Calculated properties

HSE06 run on HfNb2Mo (Immm) finished: near-Fermi-level density of states (DOS, window half-width ≈ 0.2 eV) = 0.878 states/eV per atom, average Fermi velocity = 4.878 10⁵ m/s
OFR2 run on cobalt silicide (Co2Si) (Fm-3m, No. 225), +2% (001) biaxial strain finished: near-Fermi-level density of states (DOS, window half-width ≈ 0.2 eV) = 1.378 states/eV per atom, average Fermi velocity = 3.062 10⁵ m/s, spin polarisation near the Fermi level = -36.19 %, largest local magnetic moment (spin contribution) = 0.236 μB, E_strained − E_unstrained = 8.192 meV atom⁻¹, average in-plane normal stress (+ tensile, − compressive) = 5.956 GPa